- amorphous InZnO_x (In/Zn = 1/2), Zn atom (bonded to 5 O; 2.82 Å from the defect) at interstitial H (charge -1; as H on metal; nearest metals Zn at 1.6 Å, In at 2.3 Å, In at 2.5 Å, Zn at 2.8 Å and In at 3.1 Å): DFT (r2SCAN) (remark: not checked against measurements; a learned potential made the glass; the structure isn't a minimum in HSE06; usually not the lowest form at this charge; includes a lasting rearrangement of the glass; without the cell's charged background, about 0.2 eV higher per unit of positive charge; with the core hole its sign may differ) Zn 1s binding energy shift in the initial-state approximation, relative to the Zn mean in the pristine film -0.25 eV, defect-induced initial-state shift in the Zn 1s binding energy of the same atom 0.09 eV
- Cl/Al(111) with 4.8 Cl atoms nm⁻² adsorbed on the originally clean surface, reaction Cl(g) → Cl(surface), simulation cell with a 0.83 nm² cross-section parallel to the surface: r²SCAN+rVV10 (remark: this method missed its lab check; a rebuilt layer, which a real surface needn't reach) mean ΔE_rxn from zero up to this coverage -3.58 eV